[r²SCAN] EuPt2Si2 in #139: calculated energy band gap = 0.0 eV
[HSE06] AlSbO4 in I41md: calculated energy band gap = 3.4 eV
[HSE06] Dy2CrO6 in C2/c (remark: 4f levels left out): calculated energy band gap = 3.0 eV
[HSE06] PrNiSb in #216 (remark: 4f levels left out): calculated energy band gap = 0.6 eV
[r²SCAN] TiPt12In3 in #123: calculated energy band gap = 0.0 eV
[HSE06+D3] Ga2SeS in R3m: calculated energy band gap = 2.0 eV
[HSE06] In2Zr5Te8 in #12: calculated energy band gap = 0.0 eV
[HSE06] Lu2UO6 in P-3m1: calculated energy band gap = 3.2 eV
[G0W0 with spin-orbit coupling] MgSe2 in Pnnm: calculated energy band gap = 2.6 eV
[HSE06] ordered Ga0.5Al0.5Te in #160: calculated energy band gap = 1.4 eV
[r²SCAN] Bergman phase Mg8Zn9Al3: calculated energy band gap = 0.0 eV
[r²SCAN+U] Ca10NiCr9O38(O2) in #5: calculated energy band gap = 0.7 eV